First-principles data

Formula & Symmetry & Case & Method & Remark & Result \\
\hline
rutile GeO2 & P4_2/mnm & V(Ge), net spin 2 μB at charge -2 and 1 μB at charge -3 & HISS & such values missed their lab check & spectral width of the emission at T = 0 K (e⁻ capture, initial q = -2) 0.69 eV; full width at half maximum of the emission band at 0 K for hole capture at charge -3 0.63 eV \\
zinc-blende GaAs & F-43m & V(As)–Si(As) center, net spin 0 μB at charge +2 and 1 μB at charge +1 & HISS & one charge is never the lowest (negative U); such values missed their lab check & spectral width of the emission at T = 0 K (e⁻ capture, initial q = +2) 0.11 eV \\
bixbyite Y2O3 & - & Si(Y), on the Y site with 6 O neighbours at a mean 2.28 Å, net spin 1 μB at charge 0 and 0 μB at charge -1, in a metastable form at charge 0 & r²SCAN & it has rearranged away from the named sites; one charge is never the lowest (negative U); the host also self-traps holes; such values missed their lab check & full width at half maximum of the emission band at 0 K for hole capture at charge -1 0.59 eV \\
rutile TiO2 & P4_2/mnm & Pd(Ti), net spin 1 μB at charge -1 and 2 μB at charge -2 & HISS & depends on the cell's size; the host also self-traps holes; such values missed their lab check & full width at half maximum of the emission band at 0 K for hole capture at charge -2 0.65 eV \\
hexagonal La2O3 & P-3m1 & Bi(La), net spin 1 μB at charge +1 and 0 μB at charge 0 & HISS & one charge is never the lowest (negative U); such values missed their lab check & spectral width of the emission at T = 0 K (e⁻ capture, initial q = +1) 0.52 eV \\
HfZrO4 & Pc & V(O)–Mg(Hf) center, on the O site with 2 Hf + 1 Zr neighbours at a mean 2.11 Å, net spin 1 μB at charge -1 and 0 μB at charge -2, in a metastable form at charge -2 & HSE06 & the host also self-traps holes; such values missed their lab check & full width at half maximum of the emission band at 0 K for hole capture at charge -2 0.50 eV \\
rhombohedral LaAlO3 & R-3c & Ni on Al's site, net spin 0 μB at charge +1 and 1 μB at charge 0 & HISS & such values missed their lab check & spectral width of the emission at T = 0 K (e⁻ capture, initial q = +1) 0.59 eV \\
beta-Si3N4 & P63/m & Al on Si's site next to Si on N's site, on the N site with 3 Si neighbours at a mean 1.73 Å, net spin 1 μB at charge +3 and 0 μB at charge +2, in a metastable form at charge +3 & HSE06 & it has rearranged away from the named sites; one charge is never the lowest (negative U); such values missed their lab check & spectral width of the emission at T = 0 K (e⁻ capture, initial q = +3) 0.62 eV \\
hexagonal GaN & - & Fe(Ga)–B(Ga) center, net spin 5 μB at charge 0 and 4 μB at charge -1 & HISS & such values missed their lab check & spectral width of the emission at T = 0 K (e⁻ capture, initial q = 0) 0.49 eV; full width at half maximum of the emission band at 0 K for hole capture at charge -1 0.49 eV \\
m-HfO2 & - & H(i)–W(Hf) center, net spin 1 μB at charge +2 and 2 μB at charge +1, in a metastable form at charge +1 & r²SCAN & the spin is unsure; the pair isn't bound at some charges; such values missed their lab check & spectral width of the emission at T = 0 K (e⁻ capture, initial q = +2) 0.53 eV \\
c-BN & - & vanadium replacing B, net spin 1 μB at charge +1 and 2 μB at charge 0 & DD-r2SCAN & such values missed their lab check & spectral width of the emission at T = 0 K (e⁻ capture, initial q = +1) 0.63 eV; full width at half maximum of the emission band at 0 K for hole capture at charge 0 0.60 eV \\
Si-I & - & Si(i)–Sb(Si) center, net spin 1 μB at charge +2 and 0 μB at charge +1 & DD-r2SCAN & it has rearranged away from the named sites; the pair isn't bound at some charges; such values missed their lab check & spectral width of the emission at T = 0 K (e⁻ capture, initial q = +2) 0.12 eV \\
cubic C & Fd-3m & H(i)–Mg(C) center, net spin 1 μB at charge 0 and 0 μB at charge -1 & DD-r2SCAN & such values missed their lab check & spectral width of the emission at T = 0 K (e⁻ capture, initial q = 0) 0.28 eV; full width at half maximum of the emission band at 0 K for hole capture at charge -1 0.24 eV \\
tetragonal HfSiO4 & I4_1/amd & N(O), net spin 2 μB at charge +3 and 1 μB at charge +2, in a metastable form at charge +2 & DD-r2SCAN & one charge is never the lowest (negative U); the same atoms are lower as another defect; the spin is unsure; such values missed their lab check & spectral width of the emission at T = 0 K (e⁻ capture, initial q = +3) 0.62 eV \\
monoclinic ZrO2 & P2_1/c & C(i), net spin 1 μB at charge -3 and 0 μB at charge -4, in a metastable form at charge -4 & DD-r2SCAN & one charge is never the lowest (negative U); the same atoms are lower as another defect; the host also self-traps holes; such values missed their lab check & full width at half maximum of the emission band at 0 K for hole capture at charge -4 0.46 eV \\
wurtzite AlN & P6_3mc & Pd(Al), net spin 1 μB at charge +2 and 2 μB at charge +1 & HISS & such values missed their lab check & spectral width of the emission at T = 0 K (e⁻ capture, initial q = +2) 0.56 eV \\
beta-Ga2O3 & C2/m & H(i)–Ti(Ga) center, on the Ga site with 6 O neighbours at a mean 2.00 Å, net spin 0 μB at charge +2 and 1 μB at charge +1, in a metastable form at charge +1 & HISS & the pair isn't bound at some charges; the host also self-traps holes; such values missed their lab check & full width at half maximum of the emission band at 0 K for hole capture at charge +1 0.61 eV \\
α-Al2O3 & R-3c & As on Al's site, net spin 0 μB at charge -2 and 1 μB at charge -3 & HISS & one charge is never the lowest (negative U); such values missed their lab check & full width at half maximum of the emission band at 0 K for hole capture at charge -3 0.74 eV \\
4H-SiC & - & V(C)–P(C) center, on the hexagonal site of C and the quasi-cubic site of C, net spin 0 μB at charge +1 and 1 μB at charge 0 & DD-r2SCAN & one charge is never the lowest (negative U); such values missed their lab check & spectral width of the emission at T = 0 K (e⁻ capture, initial q = +1) 0.35 eV; full width at half maximum of the emission band at 0 K for hole capture at charge 0 0.40 eV \\
wurtzite ZnO & P63mc & Mo on Zn's site, net spin 0 μB at charge +4 and 1 μB at charge +3 & r²SCAN & an unsure charge correction; one charge would lose its carrier to a band; such values missed their lab check & spectral width of the emission at T = 0 K (e⁻ capture, initial q = +4) 0.39 eV \\
zinc-blende AlAs & - & vanadium replacing Al, net spin 2 μB at charge 0 and 3 μB at charge -1 & DD-r2SCAN & such values missed their lab check & spectral width of the emission at T = 0 K (e⁻ capture, initial q = 0) 0.15 eV; full width at half maximum of the emission band at 0 K for hole capture at charge -1 0.16 eV \\
zinc-blende CdTe & F-43m & Pd(Cd), net spin 3 μB at charge +1 and 2 μB at charge 0 & HSE06 & such values missed their lab check & spectral width of the emission at T = 0 K (e⁻ capture, initial q = +1) 0.11 eV \\
bixbyite In2O3 & - & Zn(In), on the In site with 6 O neighbours at a mean 2.19 Å, net spin 2 μB at charge +1 and 1 μB at charge 0 & DD-r2SCAN & the same atoms are lower as another defect; such values missed their lab check & spectral width of the emission at T = 0 K (e⁻ capture, initial q = +1) 0.49 eV \\
α-quartz SiO2 & P3221 & C on O's site next to a vacancy of O, net spin 2 μB at charge 0 and 1 μB at charge -1 & HSE06 & the spin is unsure; such values missed their lab check & spectral width of the emission at T = 0 K (e⁻ capture, initial q = 0) 0.70 eV; full width at half maximum of the emission band at 0 K for hole capture at charge -1 0.70 eV \\